Simulation summary

Compound  Symmetry  System  Method  Remark  Relative energy vs. the run started from ferromagnetic order [meV per Fe atom]
Fe3Si  Fm-3m  spins alternating (110) planes  DFT-r2SCAN  doubtful: it includes the strain energy of another functional's geometry  258.1